r2SCAN+D3(BJ) predicts that a neutral Nb-on-Te antisite in Ag3NbSe2Te2 (space group Cmm2) (32-atom cell) has a total spin moment ms of the cell of 3 Bohr magnetons and a maximum local spin moment of 1.959 Bohr magnetons. LDA predicts that a neutral Ir vacancy (4-fold site) in CaIr2Sn2 (space group P4/nmm) (30-atom cell) has a DOS near EF (about ±0.4 eV) of 0.514 states/eV per atom.